Compound & Symmetry & Case & Functional & ΔE vs. the undeformed cell [meV per atom] & Uniaxial tensile stress (negative in compression) [GPa] \\
\hline
hexagonal-diamond germanium & #194 & uniaxial strain ε = -0.75% along [11$\bar{2}$0] & DFT (PBE) & 0.528 & -0.915 \\